DFT results

Formula; Space group; System; Method; Frequency ω at which the normalized cumulative κ_L of 100 nm grains reaches 50% [cm^-1]; Frequency ω at which the normalized cumulative κ_L of 100 nm grains reaches 90% [cm^-1]
AlHg2CuS4; #82; temperature: 300 K; DFT-r2SCAN; 31; 159
Nb3SBr7; #156; temperature: 300 K; r²SCAN+rVV10; 46; 110
Sr5P4; #64; temperature: 600 K; r²SCAN+rVV10; 44; 132
AuLiS; #70; temperature: 300 K; DFT-r2SCAN; 37; 119
ZrS2; #11; temperature: 300 K; DFT-r2SCAN; 89; 248
AlCr5Se8; F-43m; at 600 K; DFT-r2SCAN; 54; 120
SnFeAg2S4; #121; temperature: 300 K; DFT-r2SCAN; 44; 151
CaB4S7; #31; temperature: 300 K; DFT-r2SCAN; 204; 356
MgP2; #64; temperature: 300 K; DFT-r2SCAN; 82; 203
beta-GaO(OH); Pmn21; at 300 K; DFT-r2SCAN; 129; 323
ThGeO4; I41/a; at 600 K; DFT-r2SCAN; 71; 336
Fe2MgCu3O8; #166; temperature: 600 K; r²SCAN+U; 101; 238
Mg3Mn2O8; Cmce; at 600 K; r²SCAN+U; 94; 257
Sb2OSe2; #12; temperature: 300 K; r²SCAN+rVV10; 48; 338
MgSr2Sb2; #36; temperature: 600 K; r²SCAN+rVV10; 43; 93
Na5PuO6; C2/m; at 300 K; DFT-r2SCAN; 88; 524
WCaO4; #13; temperature: 300 K; DFT-r2SCAN; 75; 350
Ag2In2GeS6; Cc; at 300 K; DFT-r2SCAN; 22; 96
Mg2BiNa3O6; #12; temperature: 600 K; DFT-r2SCAN; 90; 285
PtCs2C2; #164; temperature: 300 K; DFT-r2SCAN; 120; 434
GdY7O12; I212121; at 300 K; DFT-r2SCAN; 72; 178
SrCu2Te2O6Cl2; #4; temperature: 600 K; DFT-r2SCAN; 38; 129
Ta2Sm2O7Cl2; #12; temperature: 300 K; DFT-r2SCAN; 83; 289
delafossite CoCuO2; #166; temperature: 600 K; r²SCAN+U; 201; 340